DFT results

gaseous ZrF(OH)2, name: fluorodihydroxozirconium
functional: r2SCAN-D4//ωB97X-D3(BJ)
remark: not checked against measurements
vertical ionization energy: 7.04 eV
adiabatic ionization energy: 6.79 eV
vertical electron affinity: 0.24 eV
adiabatic electron affinity: 0.37 eV
anion vertical detachment energy: 0.62 eV

InF3(01-12) surface, reaction In* + F* + CH4(g) → In(CH3)* + HF(g) at a top In atom (originally bonded to 6 F), 1.17 nm² supercell
functional: HSE06-D3(BJ)//r2SCAN+rVV10
remark: not checked against measurements
reaction energy of the ligand's uptake: 1.46 eV

reaction CoCp(CO)2(g) + 2 Al(CH3)2Cl(g) + 3 H2(g) → CoAl(s) + Al(CH3)Cl2(g) + CH3CHCH2(g) + C2H4(g) + 2 CO(g) + 2 CH3(g) + CH4(g)
functional: ωB97M(2) with measured sublimation enthalpies and rev-vdW-DF2's formation energy of the solid
remark: the same calculation in ωB97M-V missed its lab check
reaction enthalpy at 298 K: 4.21 eV

single interstitial Ga atom in a-W2N, seeded in the largest open-volume sites and relaxed, site-averaged
functional: r²SCAN
remark: not checked against measurements; a learned potential made the glass; the glass settled further at some sites
solution energy (against bulk Ga): 0.30 eV

a single W adatom on W(110)
functional: GGA-PBEsol
remark: the same calculation in r2SCAN+rVV10 missed its lab check on metal adatoms
adsorption energy from the free atom (negative if bound): -7.724 eV

CH3N(CH3)CH2CHN(CH3)CH3(ads) → CH3N(CH3)CHCHN(CH3)CH3(ads) + H(ads) on the Co(0001) surface
functional: harmonic transition-state theory on rev-vdW-DF2
remark: this method missed its lab check on barriers
log10 of the forward rate constant in s⁻¹ (200 °C): 9.7
log10 of the forward rate constant in s⁻¹ (300 °C): 10.3
log10 of the forward rate constant in s⁻¹ (400 °C): 10.7
log10 of the backward rate constant in s⁻¹ (300 °C, per site at unit coverages): 6.7

amorphous TiO2 surface with an OH density of 4.1 nm⁻², tricarbonyl(1,3-cyclohexadiene)ruthenium adsorbed, surface cell area 1.46 nm²
functional: transition-state theory on HSE06-D3(BJ)//r2SCAN+rVV10
remark: not checked against measurements; one patch of a glass that a learned potential made
Arrhenius activation energy of molecular desorption (250 °C): 1.01 eV
log10 of the rate constant of molecular desorption in s⁻¹ (150 °C): 6.0
log10 of the rate constant of molecular desorption in s⁻¹ (250 °C): 8.4
log10 of the rate constant of molecular desorption in s⁻¹ (350 °C): 9.9
log10 of the rate constant of molecular desorption in s⁻¹ (450 °C): 11.0

β-Ga2O3 (C2/m, #12), Na_Ga, charge -1, spin 1/2, on the Ga site with 6 O at a mean 2.00 Å, about C1 symmetry, nucleus: O with 2 Ga at 1.90 to 2.05 Å and 1 Na at 2.28 Å, with the most spin
functional: DD-PBE0 on HSE06 geometries
isotropic ¹⁷O hyperfine coupling a: -54.5 MHz
axial ¹⁷O hyperfine coupling b (A∥ = a + 2b): -132 MHz
quadrupole coupling eQVzz/h of ¹⁷O: -14.6 MHz
net spin on the atom (in its Voronoi cell): 0.894 electrons

elementary step PH3* → PH2* + H* on the Si-terminated (011) surface of PtSi (axes b < a < c)
functional: harmonic transition-state theory on rev-vdW-DF2
remark: this method missed its lab check on barriers
log10 of the forward rate constant in s⁻¹ (200 °C): 9.7
log10 of the forward rate constant in s⁻¹ (300 °C): 10.2
log10 of the forward rate constant in s⁻¹ (400 °C): 10.6
log10 of the backward rate constant in s⁻¹ (300 °C, per site at unit coverages): 2.0
log10 of the reaction probability per collision from the gas (300 °C): -0.1

the gas-phase dissociative electron attachment e⁻ + ZrCl(OH)2 → ZrCl(OH)⁻ + OH
functional: B2GP-PLYP-D3(BJ)//ωB97X-D3(BJ)
remark: not checked against measurements
thermochemical threshold energy at 0 K: 4.70 eV

self-trapped holes (a peroxide at charge +2) in amorphous InGaZnO4 (cooled at 270 K/ps), on atoms within a few Å of an O site at the top of the valence band, originally bonded to Zn at 1.94 Å, Zn at 1.99 Å, Zn at 2.00 Å, In at 2.22 Å
functional: HSE06
remark: a learned potential made the glass; not checked against measurements, and a related check on crystals missed; one site in one model
transition level below conduction band (+2/0): 1.73 eV
transition level above valence band (+2/0): 0.88 eV

SiF2(CH3)2* → SiF2CH3* + CH3* on Mo(110)
functional: rev-vdW-DF2
remark: this method missed its lab check; DFT didn't follow the whole path
activation barrier from the adsorbed reactant: 0.58 eV
energy of the transition state relative to the gas-phase reactant: 0.13 eV

reaction Al(N(CH3)2)(Cp)* → Al(N(CH3)2)* + (Cp)* on Al-terminated γ-TiAl(110)
functional: r2SCAN+rVV10//rev-vdW-DF2
remark: this method puts whole depositions too far uphill; the slab's lower magnetic state isn't used
reaction energy (each species adsorbed separately): 0.79 eV

rutile-type TiO2–GeO2 superlattice with (100) interfaces, 2 and 1 cation planes in turn, stress-free, space group Pnnm
functional: DD-PBE0 on r2SCAN+rVV10 geometries
remark: not checked against measurements
computed band gap: 3.11 eV

HF pathway for Si–N cleavage of the SiO_xN_y model cluster Si(OSiH3)2(NH2)-NHSiH3 in water, 1 M etchant, 3 more waters treated explicitly, associative channel
functional: ωB97M-V/C-PCM//B3LYP-D4
remark: this method missed its lab check
Gibbs energy of the third intermediate relative to the separated reactants (adduct, 25 °C): -39.7 kJ/mol
Gibbs energy of the fourth transition state relative to the separated reactants (Si-N breaks, 25 °C): -21.1 kJ/mol
Gibbs energy of the product complex relative to the separated reactants (25 °C): -63.1 kJ/mol

Br(ads) on Al3Sc(111), Al/Sc-terminated
functional: RPBE//rev-vdW-DF2
remark: the same calculation in rev-vdW-DF2 missed its lab check on binding energies
harmonic free energy of adsorption at 10 Pa (200 °C): -2.06 eV
harmonic free energy of adsorption at 10 Pa (300 °C): -1.86 eV
harmonic free energy of adsorption at 10 Pa (400 °C): -1.66 eV